When NbIrSi in F-43m, #216 (on the lattice of NbIrGe) is calculated with TASK, the computed smallest direct gap is 1.520 eV.
When ScHfN in P-6m2, #187 is calculated with r²SCAN-L, the volume is 15.4 Å³/atom.
When CsSbN in C2/m, #12 is calculated with r²SCAN, the density of states within about 0.4 eV of the Fermi level is 0.614 states/eV per atom and the highest zone-centre vibration of the computed cell is 2040 cm⁻¹.
When ordered Cd0.6Zn0.4Se0.6Te0.4 in Cm, #8 is calculated with Stillinger-Weber (force field), the bulk modulus is 56 GPa.